{"formula": "*CH3C(CH)C(CH)CH3 + *O → *CH3C(C)C(CH)CH3 + *OH on Ru(10-11)", "xc": "r2SCAN+rVV10//rev-vdW-DF2", "remark": "not checked against measurements", "reaction energy with each species adsorbed separately [eV]": -0.09}